Computed values

ωB97X-D3(BJ) gives gaseous GaFCl2⁺ (doublet, cation of: dichlorofluorogallium) a stockholder (Hirshfeld) charge on Ga of 0.85 e, a stockholder (Hirshfeld) charge on F of -0.19 e, a Hirshfeld charge on each Cl atom of 0.17 e, an unpaired spin population on gallium from Hirshfeld analysis of 0.01, an unpaired spin population on fluorine from Hirshfeld analysis of 0.00 and a spin population (Hirshfeld) of each chlorine atom of 0.50.
ωB97X-D3(BJ) predicts that gaseous GaFI2⁻ (doublet, anion of: fluorodiiodogallium) has a stockholder (Hirshfeld) charge on Ga of 0.12 e, a stockholder (Hirshfeld) charge on F of -0.39 e, a Hirshfeld charge on each I atom of -0.37 e, an unpaired spin population on gallium from Hirshfeld analysis of 0.62, an unpaired spin population on fluorine from Hirshfeld analysis of 0.06 and a spin population (Hirshfeld) of each iodine atom of 0.16.
ωB97X-D3(BJ) predicts that gaseous GaCl(NMe2)2⁻ (doublet, anion of: chlorobis(dimethylamido)gallium) has a stockholder (Hirshfeld) charge on Ga of 0.20 e, a stockholder (Hirshfeld) charge on Cl of -0.41 e, a net charge on each dimethylamido ligand from Hirshfeld population analysis of -0.39 e, an unpaired spin population on gallium from Hirshfeld analysis of 0.68, an unpaired spin population on chlorine from Hirshfeld analysis of 0.08 and a Hirshfeld spin population per dimethylamido ligand of 0.13.
ωB97X-D3(BJ) predicts that gaseous Ga(tBu)3⁺ (doublet, cation of: tris(tert-butyl)gallium) has a stockholder (Hirshfeld) charge on Ga of 0.56 e, a least positive Hirshfeld charge on one tert-butyl ligand of 0.05 e, a most positive Hirshfeld charge on one tert-butyl ligand of 0.34 e, an unpaired spin population on gallium from Hirshfeld analysis of 0.13, a lowest Hirshfeld spin population on one tert-butyl ligand of 0.06 and a highest Hirshfeld spin population on one tert-butyl ligand of 0.74.